B2 LuIr in Pm-3m; r²SCAN; density ρ 16.43 g/cm3; cohesive energy 6.74 eV atom⁻¹; N(E<sub>F</sub>) 0.31 per eV per atom
ZrNbCH in P-3m1; GGA-PBE; density ρ 6.81 g/cm3; E<sub>compound</sub> − E<sub>competing</sub> phases 32 meV atom⁻¹; cohesive energy 6.49 eV atom⁻¹; N(E<sub>F</sub>) 0.22 per eV per atom
Ti<sub>2</sub>(CN<sub>2</sub>)N<sub>2</sub> in P-3m1; r²SCAN; density ρ 3.71 g/cm3; cohesive energy 6.17 eV atom⁻¹
LiPt in Fd-3m; r²SCAN; density ρ 11.86 g/cm3; E<sub>compound</sub> − E<sub>competing</sub> phases 222 meV atom⁻¹; cohesive energy 4.05 eV atom⁻¹; N(E<sub>F</sub>) 1.02 per eV per atom
CsV<sub>2</sub>Se<sub>4</sub> in P-1; GGA-PBE; density ρ 4.77 g/cm3; cohesive energy 4.02 eV atom⁻¹
Y<sub>3</sub>Fe<sub>2</sub>Mo<sub>2</sub>O<sub>13</sub> in P1; r²SCAN+U; density ρ 5.06 g/cm3; E<sub>compound</sub> − E<sub>competing</sub> phases 199 meV atom⁻¹
Ca<sub>3</sub>AlP<sub>3</sub> in Pnma; r²SCAN+rVV10; density ρ 2.53 g/cm3; E<sub>compound</sub> − E<sub>competing</sub> phases -30 meV atom⁻¹; cohesive energy 4.29 eV atom⁻¹
CsMgI<sub>3</sub> (cesium magnesium iodide) in P6<sub>3</sub>/mmc; r²SCAN+rVV10; density ρ 4.46 g/cm3; E<sub>compound</sub> − E<sub>competing</sub> phases -22 meV atom⁻¹; cohesive energy 2.87 eV atom⁻¹